compound	symmetry	case	functional	migration barrier for interstitial Cu along the easiest path [eV]
Si₂₄O₅₀	No. 123	ion: Cu, by: interstitial, directions: 1	r²SCAN (on a learned potential's structures, which DFT didn't relax again where its forces were small, with any size correction from that potential's own relaxations)	1.62